DFT results

compound, space group, case, functional, result
NbWMo2S8 (niobium tungsten molybdenum sulfide), P3m1, -, GFN1-xTB (tight binding), density of states within about 0.4 eV of the Fermi level 0.235 states/eV per atom; shear modulus (Hill average) 22.62 GPa; Young's modulus (Hill average) 59.82 GPa; elastic constant C11 154.6 GPa; elastic constant C12 40.48 GPa; elastic constant C13 13.00 GPa
Ti3Mo3Al2C4 (titanium molybdenum aluminum carbide), P3m1, (10-10) in-plane biaxial strain of -2%, PBEsol, density of states within about 0.4 eV of the Fermi level 0.422 states/eV per atom
Ta3MoO8, Immm, at 20 GPa, PBEsol, density of states within about 0.4 eV of the Fermi level 0.379 states/eV per atom; spin polarisation near the Fermi level -4.36 %
Ni8In3Bi, P-6m2, at 6 GPa, PBE, density of states within about 0.4 eV of the Fermi level 0.698 states/eV per atom